First-principles data

Formula  Space group  Case  Method  Result  experimental value
Mg2CdBi2  No. 156  -  Meep, on r2SCAN+rVV10  wire-grid polarizer extinction ratio at 193 nm 7.1 dB; wire-grid polarizer transmittance at 193 nm 27 %  -
Ca3MgO  No. 221  -  r²SCAN  ΔHf -1.24 eV atom⁻¹  -
BaMg2In2  No. 139  -  r2SCAN+rVV10  highest zone-centre vibrational wavenumber excluding the longitudinal-optical (LO) shift 210 cm-1; lowest optical phonon frequency 71 cm-1; in-phase vibration frequency of Ba and its periodic replicas 72.1 cm-1  -
Na4Sr2TiAs4  No. 36  -  HSE06  ΔHf -0.89 eV atom⁻¹  -
Mo7Tc  No. 123  -  r²SCAN  ΔHf 0.02 eV atom⁻¹  -
LiSrN  No. 131  -  r2SCAN+rVV10  net spin moment 0.00 μ_B/atom  -
MnNi4  No. 87  -  r²SCAN  net spin moment 1.29 μ_B/atom  Ni0.8Mn0.2 (alloy): saturation moment per atom = 0.43 μB (96 K, at elevated temperature, not extrapolated to 0 K, magnetization)
Na6GaGe2  No. 166  (0001) surface plane  r2SCAN+rVV10  vacuum work function 2.22 eV  -